Calculated properties

1. [Co(C2H4NO2)3]⁻ in aqueous solution, octahedral, quartet, ligand bound by 3 amine N and 3 carboxyl O; ligand, in any protonation state: glycinate: ωB97M-V/SMD//B3LYP-D4 with 12 explicit outer waters intrinsic atomic orbital charge summed over the explicit outer waters -0.50 e
2. added Mo atom in a-TeO2, mean of per-cell minimum-energy sites: r2SCAN+rVV10 on r2SCAN geometries (remark: not checked against measurements; a learned potential made the glass) E(5+/6+) - E_VBM 1.11 eV
3. surface-fluorinated monoclinic ZrO2(-111) (F areal density 18.0 nm⁻²), recoil ejection of F from the surface, PKA: outermost F with 1 F–Zr bond to the surface, direction: outward normal, cell: 1.33 nm², temperature: 0 K: r2SCAN+rVV10 on r2SCAN geometries (remark: not checked against measurements) rigid dissociation energy for loss of neutral F (no atoms relaxed) 6.68 eV
4. OH-terminated amorphous InGaZnO4 (6.9 OH nm⁻²), band of the antisymmetric Si-H stretch of SiH2 bonded to two O (one mode per cell) at the reacting site after the step O-SiH3* + H2O → O-SiH2(OH)* + H2 (earlier: SiH3(NiPr2) binds at O-H and loses NiPr2 as HNiPr2), A_cell = 1.2 nm²: r2SCAN+rVV10 (remark: not checked against measurements; one small patch, and a learned potential made the glass; the product may have lower forms) integrated IR absorption intensity per cell, polarised along the surface normal 69 km/mol
5. disilicon dinitride oxide (Cmc2_1, no. 36), carbon replacing nitrogen complexed with carbon replacing nitrogen, charge 0, spin 1, about C1 symmetry, nucleus: Si with 1 O at 1.63 Å, 2 N at 1.72 to 1.73 Å and 1 C at 1.80 Å, 3.55 Å from the atom with the most spin: DFT-HSE06 Voronoi spin population of the atom 0.018 electrons, integrated s spin density inside the atomic PAW sphere -0.004 electrons, local p-channel spin population (PAW-sphere projection) -0.005 electrons, d-orbital spin population in the atom's PAW sphere 0.010 electrons
6. perovskite-type BaTiO3 in which strontium replaces 4 of the barium atoms and hafnium replaces 4 of the titanium atoms in 8 formula units, one SQS supercell relaxed to zero stress, P1 symmetry: r2SCAN+rVV10 (remark: not checked against measurements) VBM O fraction 0.97, normalised weight w_Ti at the conduction band edge 0.83, normalised weight w_O at the conduction band edge 0.08, normalised weight w_Hf at the conduction band edge 0.07
7. wurtzite GaN (P63mc), Al on Ga's site next to Li on Ga's site, charge -1, spin 1/2, about C1 symmetry, nucleus: N with 4 Ga at 1.95 to 1.96 Å, 2.99 Å from the atom with the most spin, the lower in isotropic coupling's size of 2 such: DFT-HSE06 ¹⁴N isotropic hyperfine coupling constant 4.01 MHz, ¹⁴N anisotropic hyperfine constant b (A∥ = a + 2b) 2.45 MHz, ¹⁴N quadrupole coupling constant e²qQ/h 0.20 MHz, electric field gradient asymmetry parameter 0.27, Voronoi spin population of the atom 0.042 electrons, integrated s spin density inside the atomic PAW sphere 0.002 electrons
8. ruthenium aluminide (Pm-3m, no. 221), vacancy-mediated migration of chromium, substitutional on the Al site, paired with an Al vacancy, chemical potentials limited by the elemental phases or spontaneous vacancy formation, competing compounds neglected: RPBE on r2SCAN geometries (remark: the same calculation in r2SCAN missed its lab check; the vacancy wasn't relaxed in its final electronic state; diffusion in real samples may be far faster) diffusion activation energy at the equilibrium vacancy concentration under Ru-rich conditions 5.48 eV, diffusion activation energy at the equilibrium vacancy concentration under Al-rich conditions 6.75 eV
9. cubic yttria, calcium replacing yttrium complexed with germanium replacing yttrium, charge +2, spin 1, on the Y site with 6 O at a mean 2.28 Å and the Y site with 6 O at a mean 2.28 Å, about C1 symmetry, nucleus: O with 1 Ge at 1.78 Å, 2 Y at 2.46 to 2.64 Å and 1 Ca at 2.68 Å, 3.08 Å from the atom with the most spin: DD-PBE0 on HSE06 geometries Fermi contact hyperfine coupling a_iso of ¹⁷O -3.48 MHz, anisotropic part b of the ¹⁷O hyperfine interaction (A∥ = a_iso + 2b) -3.93 MHz, e²qQ/h for ¹⁷O -6.23 MHz, Voronoi spin population of the atom 0.058 electrons
10. amorphous In2O3, In atom (bonded to 6 O; 2.86 Å from the defect) at interstitial H (charge -1; as a hydroxyl; nearest metals In at 2.5 Å, In at 2.6 Å, In at 2.7 Å, In at 2.9 Å and In at 3.0 Å): DFT-r2SCAN (remark: not checked against measurements; a learned potential made the glass; it may ionize in a larger cell; metals trap two of the electrons, and in HSE06 such forms are almost never as stable as charge +1; without the cell's charged background, about 0.2 eV higher per unit of positive charge; with the core hole its sign may differ) initial-state ΔBE(In 1s) vs. the In mean in the defect-free film 0.07 eV, change in the atom's initial-state In 1s binding energy on introducing the defect -0.05 eV
11. gas-phase WH2Cl3···SiH4 adduct formed prior to ligand exchange to WH3Cl2 and SiH3Cl, calculated as a doublet: r2SCAN-D4//ωB97X-D3(BJ) (remark: not checked against measurements; a structure keeps a stray imaginary mode; strong spin-orbit coupling is left out) relative enthalpy at 298 K (vs. separated reactants) -14.9 kJ mol⁻¹
12. the reaction Ta(CH3)3Cl2* → Ta(CH3)2Cl2* + CH3* on Si-terminated TaSi2(10-12) precovered with 3.9 N(CH3)2 per nm², 1.53 nm² cell: harmonic transition-state theory on RPBE//rev-vdW-DF2 (remark: the layer rearranges into a higher form than its reference, and a lower one may exist; getting through the layer probably has a higher barrier; may be too fast, as any rise to the separated fragments isn't counted) log₁₀ of the reaction probability per gas-surface collision at 300 °C, without blocking by the layer -54.7
13. H_i in a-In-Si-Zn-O (In:Si:Zn = 3:1:2), 145-atom supercell, sample 6, EF at the CBM, referenced to ½H2: DFT-HSE06 (remark: a learned potential made the glass; the activation energy is too high, to judge by measurements on In-Ga-Zn oxides) formation plus migration energy for long-range diffusion, from the lowest-energy site, charge state +1 0.29 eV
14. hydroxyl-covered monoclinic HfO2(-111) with OH densities of 2.3 nm⁻² (terminal) and 2.3 nm⁻² (bridging), Cl atom (bonded to Ge; accepting an H bond from O; one of 3 alike) of intact adsorbed GeCl4, areal coverage of 0.76 per square nanometer: r2SCAN ΔSCF on r2SCAN+rVV10 geometries (remark: its lab check passed, but had no case like this; at best metastable, as a reacted form is lower) BE(Cl 2p3/2) relative to E_vac of the surface prior to adsorption (single-line experimental calibration) 203.55 eV
15. MoOCl4* → MoOCl3* + Cl* on Mo(321) precovered with 5.4 Al/nm², lateral cell area: 1.11 nm²: rev-vdW-DF2 (remark: this method missed its lab check on clean surfaces' barriers) energy of the activated complex relative to the reactant in the gas phase -5.18 eV, transition-state energy relative to that on the clean surface, both referenced to the gas phase 1.61 eV
16. H-covered Si(110) with one adatom bound to each topmost Si, etch step (*Si)(*SiH)2SiBr + HBr(g) → (*SiH)2SiBr2 + *SiH (HBr breaking the Si-Si back bond), 1.25 nm² slab model: HSE06-D3(BJ)//r2SCAN+rVV10 (remark: r2SCAN+rVV10 missed its lab check on barriers) activation barrier relative to the adsorbed reactants 2.32 eV, barrier height relative to the separated reactants 2.05 eV, Ea (reverse) 2.43 eV